First-principles data

When cadmium incorporated on the sodium sublattice in tetragonal ordered Na₀.₅Li₀.₅BaH₃ in #123 (1 of 4 replaced) is calculated with HSE06, the substitution energy is 1.68 eV.

When Pb substituting for In (8-fold site) in La3Zn8In3 in C2/m (1 in 6) is calculated with r2SCAN+SOC (remark: doubtful: it includes the strain energy of another functional's geometry), the substitution energy is 0.22 eV.

When Ga substituting for Si in Zn2SnSiN4 in Pmn21 (1 in 4) is calculated with r²SCAN, the substitution energy is 3.71 eV.

When Sn substituting for In in Mg4Pt2InAl in P-6m2 (1 in 4) is calculated with PET-MAD-S 1.6 (machine-learned potential), the substitution energy is -0.02 eV.

When tin incorporated on the indium sublattice in tetragonal barium indium antimonide (BaIn₂Sb) in #99 (1 of 16 replaced) is calculated with HSE06, the substitution energy is 0.35 eV.

We ran r²SCAN on Zr substituting for Ta in Na2LiTaS4 in P-42m (1 in 4) and found that its substitution energy is 1.11 eV.

When silver incorporated on the cadmium sublattice (site 1 of 3) in monoclinic ordered CdS₀.₆Se₀.₄ in #5 (1 of 15 replaced) is calculated with r²SCAN, the substitution energy is 2.24 eV.

When antimony incorporated on the titanium sublattice in monoclinic titanium aluminum carbide (Ti₃AlC) in #12 (1 of 21 replaced) is calculated with r²SCAN, the substitution energy is 4.10 eV.

When platinum incorporated on the germanium sublattice in rutile germanium dioxide (1 of 8 replaced) is calculated with LDA (remark: doubtful: it includes the strain energy of another functional's geometry), the substitution energy is 3.58 eV.

When aluminum incorporated on the silicon sublattice in tetragonal zirconium cobalt silicide (ZrCoSi) in #129 (1 of 8 replaced) is calculated with PBEsol, the substitution energy is 1.56 eV.

When In substituting for Pt (next to 5 Se and 1 Te) in Pt2Se3Te in C2/m (1 in 12) is calculated with r²SCAN (remark: doubtful: it includes the strain energy of another functional's geometry), the substitution energy is -0.37 eV.

When Sc substituting for Ca in Ca2Pt3CuGa4 in P-4m2 (1 in 8) is calculated with PET-MAD-S 1.6 (machine-learned potential), the substitution energy is 0.42 eV.

When Ir substituting for Ge in hexagonal Mn3Ge in P63/mmc (1 in 6) is calculated with PBEsol, the substitution energy is -0.17 eV.

When Ca substituting for Mg in MgY2Rh in P4/mmm (1 in 8) is calculated with PBEsol, the substitution energy is 0.66 eV.

We ran LDA on hafnium incorporated on the titanium sublattice (site 1 of 2) in D024 Pd₃Ti in #194 (1 of 12 replaced) (remark: doubtful: it includes the strain energy of another functional's geometry) and found that its substitution energy is -0.82 eV.

We ran SCAN on antimony incorporated on the platinum sublattice in fluorite-type PtSn₂ (1 of 8 replaced) (remark: doubtful: it includes the strain energy of another functional's geometry) and found that its substitution energy is 3.57 eV.